DFT results

Formula  Symmetry  Theory  Remark  Energy of mixing from Si and Sn in the P43212 structure [meV/atom]
Sn$_{11}$Si  C2  r²SCAN+rVV10  doubtful: it includes the strain energy of another functional's geometry  33.97